First-principles data

Crystal, Space group, Case, Functional, Remark, Result, experiment
anti-CdI2-type Ti2O, P-3m1, -, PBE, -, lattice constant a 2.979 angstrom; lattice constant c 4.804 angstrom; mass density 5.024 g/cm³; average nearest-neighbour interatomic distance 2.143 angstrom; minimum atomic pair distance r_min 2.143 angstrom, "a = 2.959 Å (anti-CdI2 type, 298 K), density 5 g/cm³ (hexagonal, X-ray density)"
WC-type niobium nitride, -, -, PW91, doubtful: it includes the strain energy of another functional's geometry, enthalpy of formation -1.19 eV per atom, NbN (phase not stated): formation enthalpy -236.4 kJ/mol (298.15 K)
trigonal ordered CdS0.5Se0.5, P3m1, "arsenic-on-selenium substitution (site 1 of 3), 1 out of 9", LDA, doubtful: it includes the strain energy of another functional's geometry, energy of substitution 1.90 eV, -
(110) cubic CoFeNbSi surface, F-43m, 6.2 Å slab, PBE, doubtful: it includes the strain energy of another functional's geometry, surface formation energy 1.89 J/m2, -
(10-10) hexagonal close-packed palladium surface, -, 9.4 Å slab, PBEsol, "doubtful: the cells may differ in a second way, such as a distortion that only some of them made, so their differences needn't come from the stated change", work function φ 5.28 eV, "Pd (Fm-3m): work function 4.99 eV (value at 0 K, vacuum thermionic emission)"
(001) monoclinic Al4GeO8 surface, C2/m, 15.1 Å slab, PBEsol, -, ionisation energy 6.66 eV, -
(110) zinc-blende indium phosphide surface, F-43m, 10.5 Å slab, LDA, doubtful: it includes the strain energy of another functional's geometry, surface formation energy 0.77 J/m2, "surface energy 0.86 J/m² (single crystal, (110) face, indentation bend fracture)"
rhombohedral In2N5Sc2Y, R3m, "neutral nitrogen vacancy (next to 6 Sc), vs. pure elements, 30 atoms/cell", PBE, -, E_form 3.36 eV, -